Computed values

[r²SCAN] FeRhAl2 (P-3m1) (remark: the magnetic order is undecided): net magnetization = 0.65 μ_B/atom
[r²SCAN] Pd9Pb (P4/mmm) (remark: the magnetic order is undecided): net magnetization = 0.19 μ_B/atom
[r²SCAN] nickel niobium sulfide (NiNb3S6) (#182): net magnetization = 0.00 μ_B/atom
[r2SCAN+U] copper manganese rhodium oxide (Cu3MnRh4O9) (#187) (remark: the magnetic order is undecided): net magnetization = 0.00 μ_B/atom
[r2SCAN+U] scandium chromium fluoride (ScCrF5) (#14) (remark: the magnetic order is undecided): net magnetization = 0.57 μ_B/atom
[r²SCAN] strontium manganese nitride (Sr2MnN3) (#63): net magnetization = 0.00 μ_B/atom
[r²SCAN] Al12Ni7Be2YNa2O36 (#6) (remark: the magnetic order is undecided): net magnetization = 0.05 μ_B/atom
[r²SCAN] titanium germanide (Ti7Ge) (#28) (remark: the magnetic order is undecided): net magnetization = 0.01 μ_B/atom
[r2SCANh] copper iron scandium oxide (CuFeSc2O5) (#187): net magnetization = 0.00 μ_B/atom
[r2SCAN+rVV10] Pd3FeHfSc3Sb4 (#160) (remark: the magnetic order is undecided): net magnetization = 0.08 μ_B/atom
[r2SCAN+U] manganese tungsten oxide (Mn2WO5) (#71): net magnetization = 0.00 μ_B/atom
[r2SCAN+U+rVV10] cobalt tantalum oxide (CoTa2O7) (#15): net magnetization = 0.00 μ_B/atom
[r2SCAN+U] inverse spinel nickel gallate (#74): net magnetization = 0.00 μ_B/atom
[r²SCAN] Al3NiSiN5 (#113): net magnetization = 0.00 μ_B/atom
[r²SCAN] intermetallic VMo (#74): net magnetization = 0.00 μ_B/atom
[r2SCAN+U] ruthenium vanadium oxide (Ru2VO6) (#113) (remark: the magnetic order is undecided): net magnetization = 0.11 μ_B/atom
[r²SCAN] vanadium germanide (VGe) (#221): net magnetization = 0.00 μ_B/atom
[r2SCAN+rVV10] yttrium titanium antimonide (Y4TiSb5) (#164) (remark: the magnetic order is undecided): net magnetization = 0.00 μ_B/atom
[r²SCAN] iron nickel silicide (Fe2Ni3Si3) (#63): net magnetization = 0.00 μ_B/atom
[r2SCAN+rVV10] Ga3Cd2P3Se2 (#111): net magnetization = 0.00 μ_B/atom
[HSEsol] rubidium copper iron selenide (RbCuFe2Se4) (#144): net magnetization = 0.00 μ_B/atom
[HSE] IrLi2TeSe5 (#2): net magnetization = 0.00 μ_B/atom
[r²SCAN] copper gallium oxide (Cu3GaO3) (#1): net magnetization = 0.01 μ_B/atom
[GGA-PBEsol] Ti2CrZnAl4 (P4/mmm): net magnetization = 0.00 μ_B/atom